Simulation summary

* AlB3N3As (R3m): PET-OMAD-S (machine-learned potential) volume 8.9 Å³/atom
* Ga2SbS4 (I4/m), +0.8% biaxial strain in the (001) plane: HSE06 lowest optical phonon at the zone centre (negative if imaginary) -46.85 cm⁻¹